Within r²SCAN+rVV10, Pm-3m CoGa(110) deposited on Pbcm CaNb2O4(100) is found to have a shortest nearest-neighbor distance across the interface of 2.63 Å and an interface dipole potential of 1.18 eV.
Within r²SCAN+rVV10, Pnma TiB(101) deposited on Cmc21 Rb2S3(110) is found to have a shortest nearest-neighbor distance across the interface of 2.01 Å and an interface dipole potential of 0.15 eV.